DFT results

tetragonal zirconium orthogermanate (I41/amd) by rigid-ion Morse (force field) -> GH 73.32 GPa, polycrystalline Young's modulus (Hill) 199.1 GPa, C11 426.8 GPa, C12 164.9 GPa, C13 132.4 GPa, C33 394.0 GPa
trigonal Sn2Ca3Sr3O (P3m1), periodic 1/1 multilayer by MACE-MPA-0 (machine-learned potential) -> GH 20.27 GPa, polycrystalline Young's modulus (Hill) 50.17 GPa, frequency of the highest optical mode at Γ in the computed cell 246.6 cm-1, Hill-averaged Poisson ratio 0.237, longitudinal wave speed cL in a polycrystal 3.839 km/s, isotropic aggregate VS 2.252 km/s
rhombohedral Pb2SrBaBr2 (R3m), periodic 1/1 multilayer by SevenNet-l3i5 (machine-learned potential) -> GH 4.72 GPa, polycrystalline Young's modulus (Hill) 13.29 GPa, frequency of the highest optical mode at Γ in the computed cell 116.5 cm-1, Hill-averaged Poisson ratio 0.408, longitudinal wave speed cL in a polycrystal 2.267 km/s, isotropic aggregate VS 0.894 km/s
monoclinic MoReVNbB4 (Cm), periodic 1/1 multilayer by PET-OMAD-S (machine-learned potential) -> GH 173.2 GPa, polycrystalline Young's modulus (Hill) 429.5 GPa, frequency of the highest optical mode at Γ in the computed cell 782.5 cm-1, Hill-averaged Poisson ratio 0.240, longitudinal wave speed cL in a polycrystal 7.205 km/s, isotropic aggregate VS 4.216 km/s